First-principles data

When V₃Fe₄Ga (No. 47) is calculated with DFT-PBEsol, the bulk modulus is 242 GPa.
When MoCl3 (Pm-3m) (at 1.5 GPa) is calculated with DFT (LDA) (remark: doubtful), the extinction coefficient κ (λ = 193 nm) is 1.192.
We ran PET-OMat-S (machine-learned potential) on Ti2Al3Co3 (R-3m) and found that its polycrystalline shear modulus in the Voigt-Reuss-Hill approximation is 76.94 GPa, its Young's modulus E in the Hill approximation is 194.8 GPa, its elastic constant C11 is 255.3 GPa, its elastic constant C12 is 74.25 GPa, its elastic constant C13 is 82.10 GPa and its elastic constant C33 is 260.1 GPa.
We ran MACE-MPA-0 (machine-learned potential) on NbW₂CrN₂ (No. 99) and found that its E_form is -0.45 eV/atom.
We ran DFT-PBEsol on Tl₄MnSnF₁₂ (No. 166) (+0.5% equibiaxial strain in (0001)) and found that its average volume per atom is 17.3 Å^3/atom.
When Sr₂TeSeV₄O₁₆ (No. 12) (at a pressure of 6 GPa) is calculated with DFT-r2SCAN, the cell length a is 15.60 angstrom, the b-axis length is 5.709 angstrom, the lattice parameter c is 7.853 angstrom, the theoretical density is 4.366 g/cm^3, the mean nearest-neighbour distance is 1.795 angstrom and the minimum distance from O to its nearest neighbors is 1.654 angstrom.
We ran AM05 on CdScPdNi (P-43m) (remark: doubtful: it includes the strain energy of another functional's geometry) and found that its energy per atom referenced to the F-43m atomic arrangement is 25.04 meV/atom.
We ran PBEsol+SOC on Nb₂Mn₃Au (No. 194) and found that its DOS near E_F (about ±0.4 eV) is 1.038 states/eV per atom.
We ran PET-OMat-S+D3(BJ) (machine-learned potential) on anosovite-type Ta₃N₅ (shear strain of +6.75% between the [001] and [010] directions) and found that its strain energy is 21.89 meV/atom and its shear stress τ is 8.119 GPa.
When ZnTe (No. 160) is calculated with optB88-vdW, the elastic constant C13 is 32.33 GPa, the elastic constant C33 is 97.48 GPa, the elastic constant C44 is 19.35 GPa, the Poisson's ratio (Voigt–Reuss–Hill average) is 0.321, the longitudinal wave speed c_L in a polycrystal is 3.859 km s⁻¹ and the transverse wave speed c_T in a polycrystalline solid is 1.980 km s⁻¹. Experiment gives ZnTe (F-43m) a Poisson's ratio of 0.31 and a longitudinal speed of sound of 3.8 km/s (298 K).
When MnRuCoGa (No. 160) (constrained to the MnRuIrGa lattice) is calculated with DFT-r2SCAN (remark: doubtful), the net spin moment is 0.00 μ_B/atom.
When C₄H₁₂F₄O₂Se₂Sn₂ (No. 2) is calculated with r2SCAN+D3(BJ), the cell length a is 5.691 angstrom, the b-axis length is 7.559 angstrom, the lattice parameter c is 7.849 angstrom, the theoretical density is 3.058 g/cm^3, the mean nearest-neighbour distance is 1.408 angstrom and the minimum distance from O to its nearest neighbors is 1.715 angstrom.